α-cristobalite SiO2(101) with 4.9 single silanols per nm², band of the Si-O stretch of OH bonded to Si (mixed with the bend of OH bonded to Hf and Si; bend of OH bonded to Si; the higher in wavenumber of 2 such; one mode per cell) at the reacting site after the step Hf-O-H* + SiH3(NiPr2) → Hf-O-SiH3* + HNiPr2 (earlier: HfCl4 binds at O-H and loses Cl as HCl, then H2O replaces the grafted group's Cl with OH, releasing HCl (three times)), 1.6 nm² cell / rev-vdW-DF2 (remark: such values missed their lab check in r2SCAN+rVV10; the product may have lower forms) / band position (harmonic approximation): 967 1/cm
bare, unpassivated (-111) surface of the monoclinic polymorph of HfO2, Cl atom (bonded to 2 Hf of the surface) of reacted SiMeCl3 (split into CH3Cl2Si (on Hf and O) and Cl (on Hf)), at a coverage of 0.76/nm² / PBEsol ΔSCF on r²SCAN+rVV10 geometries (remark: its lab check passed, but had no case like this; other products may be lower) / Cl 2p3/2 BE (vs. E_vac of the adsorbate-free surface, one-point calibration to experiment): 203.64 eV
CH2CCH* dissociation to CHCCH* + H* on the HfN(100) surface exposing both Hf and N / harmonic transition-state theory on r²SCAN+rVV10//rev-vdW-DF2 (remark: the same calculation in rev-vdW-DF2 missed its lab check on barriers) / log10 of the forward rate constant in s⁻¹ at 200 °C: 2.0 / log10 of the forward rate constant in s⁻¹ at 300 °C: 3.9 / log10 of the forward rate constant in s⁻¹ at 400 °C: 5.3 / 300 °C reverse rate constant per site at unit coverages, log10(k/s⁻¹): 2.1
transfer of one H atom from adsorbed Cp to the Ir(100) surface to leave adsorbed cyclo[CCHCHCHCH] / optB88-vdW//rev-vdW-DF2 (remark: the same calculation in rev-vdW-DF2 missed its lab check) / forward activation barrier from the adsorbed reactant: 1.32 eV